First-principles data

crystal  space group  system  functional  result
Sr2FeCuO6  Fm-3m  +2.4% uniaxial strain along [111]  DFT-PBEsol  electronic density of states near the Fermi level (within about 0.2 eV) 0.444 states/eV per atom; DOS spin polarization near E$_{F}$ -37.85 %; maximum local spin moment 2.316 Bohr magnetons; total energy per atom referenced to zero strain 3.919 meV per atom
AgLiCu$_{2}$Te$_{2}$  No. 164  -  DFT (LDA)  electronic density of states near the Fermi level (within about 0.2 eV) 0.113 states/eV per atom
CoAu2Cu  C2/m  -  SCAN  electronic density of states near the Fermi level (within about 0.2 eV) 0.416 states/eV per atom; mean Fermi speed 6.432 10⁵ m/s; DOS spin polarization near E$_{F}$ -37.69 %; maximum local spin moment 1.833 Bohr magnetons
TaMoS$_{2}$Se$_{2}$  No. 187  (0001) plane strained biaxially by +2.4%  PBE+D3(BJ)  electronic density of states near the Fermi level (within about 0.2 eV) 0.454 states/eV per atom; total energy per atom referenced to zero strain 15.99 meV per atom; ⟨σ$_{∥}$⟩ (tension positive) 5.309 GPa
NaAg$_{4}$Bi$_{2}$  No. 166  -  DFT-PBE  electronic density of states near the Fermi level (within about 0.2 eV) 0.308 states/eV per atom
TiRu  No. 221  with the lattice vectors of TiCo  DFT-PBE  electronic density of states near the Fermi level (within about 0.2 eV) 0.255 states/eV per atom; mean Fermi speed 7.830 10⁵ m/s; free-carrier plasma energy averaged over all directions 5.501 eV; direction-averaged ρλ 12.64 10⁻¹⁶ Ω m²
LaPd$_{2}$Ge$_{2}$  No. 139  -  DFT-PBE  electronic density of states near the Fermi level (within about 0.2 eV) 0.549 states/eV per atom
In$_{2}$PbGeI$_{2}$  -  isolated sheet  DFT-PBE  electronic density of states near the Fermi level (within about 0.2 eV) 0.511 states/eV per atom